Computed values

| compound | case | functional | largest chlorine–tantalum–silicon bond angle [°] |
|---|---|---|---|
| gaseous Ta(SiH3)Cl4⁻ | doublet, anion of: tetrachloro(silyl)tantalum | ωB97X-D3(BJ) | 111 |